According to PET-OMAD-S (machine-learned potential), tetragonal Nb2CN (P4/nmm) (uniaxially strained by -1.6% along [001]) has a strain energy per atom of 4.165 meV per atom and a uniaxial normal stress (compression negative) of -7.987 GPa.
According to PET-OMAD-S (machine-learned potential), tetragonal ordered Ba0.5Sr0.5Si2 (I-4m2) ((001) biaxial strain, ε = -0.75%) has a strain energy per atom of 0.841 meV per atom and an avg. in-plane stress (+ = tension) of -0.791 GPa.
At the GFN1-xTB (tight binding) level, monoclinic ordered W0.75Mo0.25S0.5Se1.5 (Pm) (uniaxially strained by +1.5% along [010]) shows a strain energy per atom of 2.108 meV per atom and a uniaxial normal stress (compression negative) of 2.383 GPa.
According to GFN1-xTB (tight binding), monoclinic Co3NiSi8 (C2/m) ((100) biaxial strain, ε∥ = +3%, ε⊥ = 0) has a strain energy per atom of 23.79 meV per atom and an avg. in-plane stress (+ = tension) of 8.148 GPa.